1. ScVO2Br2 (Pmm2, no. 25): DFT (LDA) (remark: doubtful: it includes the strain energy of another functional's geometry) mixing energy relative to ScOBr and VOBr in the Pmmn structure 24.07 meV/atom